ordered W0.5Mo0.5Cl3 (R32), element: Mo / r²SCAN+U+V / mean U by linear response in r2SCAN: 3.69 eV / mean V to the ligands by linear response in r2SCAN: 0.40 eV
MnF3 (C2/c), element: Mn / r²SCAN+U+V / mean U by linear response in r2SCAN: 6.20 eV / mean V to the ligands by linear response in r2SCAN: 1.42 eV
FeCr3S6 (R3), element: Fe / r²SCAN+U+V / mean U by linear response in r2SCAN: 4.94 eV / mean V to the ligands by linear response in r2SCAN: 0.42 eV
MoBr2Cl (Fddd), element: Mo / r²SCAN+U+V / mean U by linear response in r2SCAN: 3.40 eV / mean V to the ligands by linear response in r2SCAN: 0.21 eV